{"compound": "bare Mo(110) versus amorphous SiO2 with 4.1 OH per nm²", "system": "initial uptake of Mo(C6H6)2 after the inhibitor bis(dimethylamino)dimethylsilane (100 Pa; a full layer wherever it stays), precursor at 10 Pa", "method": "transition-state theory on r2SCAN+rVV10 (no better than guessing on published processes)", "remark": "this method missed its lab check on sticking probabilities; first steps on ideal surfaces, not a film's selectivity; one patch of a glass that a learned potential made; the slab has a lower form; this approach missed its lab check on selectivity; uptake on Mo(110) may be too high; uptake on SiO2 is rough", "log10 of the uptake rate ratio of Mo(110) to SiO₂ at 150 °C": 7.8, "log10 of the uptake rate ratio of Mo(110) to SiO₂ at 250 °C": 5.5, "log10 of the uptake rate ratio of Mo(110) to SiO₂ at 350 °C": 4.1}